gaseous SnF2I, name: difluoroiodotin by binary-encounter-Bethe (BEB) theory on G0W0 levels//ωB97X-D3(BJ) (remark: this method missed its lab check) → σ_max (total electron-impact ionization) 10.6 Å²
gaseous Cr(CO)4(NH3), name: amminetetracarbonylchromium by binary-encounter-Bethe (BEB) theory on G0W0 levels//ωB97X-D3(BJ) (remark: not checked against measurements) → σ_max (total electron-impact ionization) 20.7 Å², peak position of the electron-impact ionization cross section 90 eV
gaseous SbBr, name: antimony monobromide by binary-encounter-Bethe (BEB) theory on Hartree-Fock orbitals with an ωB97M-V threshold (remark: this method missed its lab check) → σ_max (total electron-impact ionization) 9.26 Å²
gaseous PtCp2, name: bis(cyclopentadienyl)platinum by binary-encounter-Bethe (BEB) theory on G0W0 levels//ωB97X-D3(BJ) (remark: not checked against measurements) → σ_max (total electron-impact ionization) 33.5 Å², peak position of the electron-impact ionization cross section 70 eV
gaseous BrCl, name: bromine monochloride by binary-encounter-Bethe (BEB) theory on G0W0 levels//ωB97X-D3(BJ) (remark: this method missed its lab check) → σ_max (total electron-impact ionization) 7.57 Å²
gaseous Si(vinyl)3, name: trivinylsilicon by binary-encounter-Bethe (BEB) theory on G0W0 levels//ωB97X-D3(BJ) (remark: this method missed its lab check) → σ_max (total electron-impact ionization) 19.7 Å²
gaseous Al(OH)(Me-amd)2, name: bis(N,N'-dimethylacetamidinato)(hydroxo)aluminium by binary-encounter-Bethe (BEB) theory on Hartree-Fock orbitals with an ωB97M-V threshold (remark: this method missed its lab check) → σ_max (total electron-impact ionization) 32.7 Å²
gaseous B(NMe3), name: (trimethylamine)boron by binary-encounter-Bethe (BEB) theory on G0W0 levels//ωB97X-D3(BJ) (remark: this method missed its lab check) → σ_max (total electron-impact ionization) 14.5 Å²
gaseous OF2, name: oxygen difluoride by binary-encounter-Bethe (BEB) theory on G0W0 levels//ωB97X-D3(BJ) (remark: this method missed its lab check) → σ_max (total electron-impact ionization) 4.08 Å²
gaseous BCl2(NCO), name: dichloro(isocyanato)borane by binary-encounter-Bethe (BEB) theory on G0W0 levels//ωB97X-D3(BJ) (remark: this method missed its lab check) → σ_max (total electron-impact ionization) 12.4 Å²
gaseous CoEt(CO)3, name: tricarbonyl(ethyl)cobalt by binary-encounter-Bethe (BEB) theory on G0W0 levels//ωB97X-D3(BJ) (remark: not checked against measurements) → σ_max (total electron-impact ionization) 18.9 Å², peak position of the electron-impact ionization cross section 94 eV
gaseous Ir(SiH3), name: (silyl)iridium by binary-encounter-Bethe (BEB) theory on G0W0 levels//ωB97X-D3(BJ) (remark: not checked against measurements) → σ_max (total electron-impact ionization) 13.0 Å², peak position of the electron-impact ionization cross section 60 eV